DFT results

r2SCAN+rVV10 run on single Mo atom adsorbed on a pseudomorphic Re bilayer on Ru(0001) (remark: the added element's arrangement is assumed) finished: shortest adatom–Re bond length at the global-minimum site = 2.42 Å, height above the topmost atom of the clean surface at the most stable adsorption site = 1.91 Å, Bader charge in the most favourable adsorption site = 0.28 e, absolute Hirshfeld spin moment of the adatom at its most stable site = 0.00 Bohr magnetons, energy in the hcp hollow less that in the fcc hollow = -0.308 eV
r2SCAN+rVV10 run on one adsorbed Ru atom on an Re(0001) substrate finished: shortest adatom–Re bond length at the global-minimum site = 2.41 Å, height above the topmost atom of the clean surface at the most stable adsorption site = 1.84 Å, Bader charge in the most favourable adsorption site = -0.32 e, absolute Hirshfeld spin moment of the adatom at its most stable site = 0.00 Bohr magnetons, energy in the hcp hollow less that in the fcc hollow = -0.455 eV